## RbK2H2F (space group I4/mmm), +1.5% (001) biaxial strain, out-of-plane dimension fixed
r2SCAN meta-GGA results
average nearest-neighbor distance ⟨d_NN⟩: 2.796 Å
smallest first-neighbour distance of potassium: 2.764 Å
d_max from K to its first coordination shell: 2.865 Å